Calculated properties

## amorphous Al2O3 with 7.2 OH per nm², surface Al atom (bonded to 4 O, and to F of the adsorbate; 2.4 Å below the adsorbate-free surface's top heavy atom) beside intact adsorbed MoF6, coverage 0.90 per nm²
HSE06 ΔSCF on r2SCAN+rVV10 geometries results
remark: its lab check passed, but had no case like this; one small patch, and a learned potential made the glass; the surface is metastable, as it has a lower form; includes a rearrangement of the slab; at best metastable, as a reacted form is lower; a bond of the surface opens
core-level Al 2p3/2 binding-energy shift (relative to the substrate's own line): 1.04 eV